{"compound": "bare TiN(100)", "system": "reaction MoO2Cl2 → MoO2Cl* + Cl* at a full inhibitor layer of acetylacetone (enol) (bound by Hacac → C5H7O2* + ½ H2; 3.4 per nm²), 1.78 nm² cell", "method": "r2SCAN+rVV10", "reacting Mo-Cl distance at the transition state [Å]": 3.45, "reacting Cl-Ti distance at the transition state [Å]": 2.35}